Computed values

HSE06 on r2SCAN geometries predicts that an O atom (bonded to 2 Ga and 1 Zn; 3.61 Å from the defect) at an O vacancy (charge 0; the missing O was bonded to 2 In and 1 Ga; nearest metals In at 1.7 Å, In at 2.1 Å, Ga at 2.4 Å, Ga at 3.1 Å and Ga at 3.4 Å) in amorphous InGaZnO4 cooled from the melt at 270 K/ps (remark: such values missed their lab check; a learned potential made the glass; the structure isn't a minimum in HSE06) has a C_Q(¹⁷O) of 5.32 MHz.